crystalline ScTaC$_{2}$ on an a-ZrO$_{2}$ substrate, interfacial oxygen 7 nm⁻²; r²SCAN (remark: a learned potential made the glass; this method failed its lab check); effective work function 3.585 eV